[r2SCAN+rVV10] Mo_3 on clean β-Mo2N(001), lowest-energy geometry found, no chemical reaction with the support (remark: this method missed its lab check; rests on an intact structure that is metastable against reacting with the surface; the program warned about an electronic state; the slab's magnetism may be an artefact): energy cost of splitting off one atom as an isolated adatom = 1.12 eV
[transition-state theory on r2SCAN+rVV10] phosphosilicate glass (P/Si molar ratio 0.125, simulated as Si32P4O74), reaction P-O + H2 → P-H + H-O of one molecule with one P-O bond, one 1.58 Å bond screened for low product energy, nearest neighbours 4 O for the attacked P and 1 P plus 1 Si for the leaving O, whose bond angle is 147° (remark: not checked against measurements; the glass is a bond-switching model; the highest of 2 saddles; the H passes by way of another atom; a higher saddle may lie on the way; no tunnelling or back reaction): log10 prefactor (s⁻¹, incl. ZPE term, 900 °C) = 11.6
[B3LYP-D4/C-PCM] the second transition state in the aqueous oxidation of the Ge-Ge bond of Ge(GeH3)(SiH3)(OH)-GeH3 (a cluster model of SiGe) by H2O2, 3 further explicit waters, etchant at 1 mol/L, multistep oxidation; at this point: Ge-O forms, Ge-Ge breaks, O-O breaks and H transfer: distance between the central Ge and the leaving Ge = 2.621 Å, imaginary frequency (absolute value) = 367 cm⁻¹
[PBE0-D3(BJ)/SMD//B3LYP-D4] the aqueous cleavage of the Si-N bond of Si(OH)3-NH2 (a cluster model of silicon nitride) by F⁻, 2 further explicit waters, etchant at 1 mol/L, associative path (remark: this method missed its lab check; the change with temperature is unreliable; ωB97M-V's Si-N barriers are far below those from measured etch rates): log₁₀(k_TST/s⁻¹) per bond (80 °C, [etchant] = 1 M) = 5.7
[r2SCAN with HSE06 band edges] orthorhombic tritantalum pentanitride, Ta-site La (LaTa), 8f position, 6-fold N coordination at mean distance 2.09 Å, chemical potentials vs the elements: La -2.82 eV, Ta -1.68 eV (remark: not checked against measurements): E_form at the VBM (q = +4) = 1.23 eV, E_form at the VBM (q = +3) = 2.38 eV, E_form at the VBM (q = +2) = 3.54 eV, E_form at the VBM (q = 0) = 3.93 eV, E_form at the VBM (q = -1) = 5.79 eV, E_form at the VBM (q = -2) = 6.59 eV
[LDA] tetragonal (P42/nmc) ZrO2 supercell with 6.25 Sr atoms per 100 cation sites and 3.12 compensating vacancies per 100 O sites, with the dopants filling consecutive cation planes stacked along [001] of the polar phase, fully relaxed Zr30Sr2O62 supercell (remark: the same calculation in r2SCAN+rVV10 missed its lab check; the tetragonal cell is distorted, and is tetragonal only on average): ΔE relative to the polar Pca2_1 phase = -25.4 meV per formula unit
[HSE06 on r2SCAN geometries] Si(100)-(2×1), with one H on each dimer atom, then modified (H replaced by Cl: 3.4 per nm²), recoil ejection of SiCl from the surface, kick along the outward normal to the group SiCl as a whole, which has 3 Si-Si bonds to the surface and whose Si lies 1.96 Å below the highest atom, 1.18 nm² cell at 0 K (remark: the same calculation in r2SCAN missed its lab check on differences between elements' cohesive energies): unrelaxed binding energy of SiCl (cost of removal as a neutral unit, all atoms fixed) = 6.34 eV
[ωB97M-V/C-PCM//B3LYP-D4] the aqueous cleavage of the Si-Si bond of SiH2-SiH2 in the ring SiH2(SiH2)3 (a cluster model of amorphous silicon) by OH⁻, 3 further explicit waters, etchant at 1 mol/L, direct path with no adduct (remark: this method missed its lab check; the change with temperature is unreliable): log₁₀(k_TST/s⁻¹) per bond (80 °C, [etchant] = 1 M) = 4.0
[PW6B95-D3(BJ)//ωB97X-D3(BJ)] reactant complex of the gas-phase abstraction Ir(EtCp)(cod) + OH → Ir(cyclo[C(CHCH3)CHCHCHCH])(cod) + H2O, doublet; cod: 1,5-cyclooctadiene (remark: not checked against measurements): enthalpy minus the summed enthalpies of the isolated reactants, all at 298 K = -100.7 kJ/mol
[r2SCAN] 4H-carborundum (space group P63mc, hexagonal), complex of N in an interstitial position and H in an interstitial position (N_i–H_i), 4H polytype, charge 0, Cs symmetry, local vibrational mode: the 8th highest of 8, mostly of atoms other than the defect's H and N, in a phonon gap (remark: its lab check passed, but had no case like this): ω_harm = 651 cm⁻¹
[HSE06 ΔSCF on r2SCAN+rVV10 geometries] Si0.5Ge0.5(100)-(2×1), with one H on each dimer atom, C atom (in C2H5Zn; bonded to 3 H and C) of reacted ZnEt2 (split into C2H5Zn (on Ge) and C2H5 (on Si)), coverage 0.82 per nm² (remark: its lab check passed, but had no case like this; one random arrangement of the alloy; other products may be lower): binding energy Eb of the carbon 1s level with respect to the vacuum level of the surface without adsorbates (calibrated to one measured line) = 289.73 eV
[r2SCAN+rVV10] organosilicate glass (SiCOH) with CH3/Si = 2/3 (Si27C18O45H54 model), one Ne atom, site of lowest insertion energy in one supercell, nearest atom of the unperturbed glass 3.18 Å from its center, tightest contact Ne–H 3.13 Å (remark: not checked against measurements; the glass is a bond-switching model): incorporation energy E_inc (free-gas reference, negative means bound) = -0.14 eV, E_sol(with ZPE) − E_sol(without ZPE) = 0.01 eV